Calculated properties

r2SCAN+rVV10 predicts that triclinic Cd(NH<sub>3</sub>)<sub>4</sub>C<sub>2</sub>O<sub>4</sub> (P-1) has an enthalpy of formation of -0.67 eV/atom. r²SCAN predicts that the (01-12) surface of FeAu6HgBi4Sb12 (R-3) has a surface energy σ of 0.39 J m-2. HSE06 gives rhombohedral MnRh<sub>2</sub>GaAl<sub>3</sub> (R3m) a calculated bandgap of 0.00 eV. r2SCAN+rVV10 gives rhombohedral Co<sub>2</sub>Sn<sub>3</sub>Te<sub>3</sub> (R-3) a ρ<sub>calc</sub> of 7.57 g cm⁻³, a decomposition energy (negative if stable) of -27 meV atom⁻¹ and an E<sub>coh</sub> of 3.73 eV/atom. Experiment gives CoSn1.5Te1.5 (alloy, trigonal, R-3) a density of 7.5 g/cm³ (calculated from X-ray cell).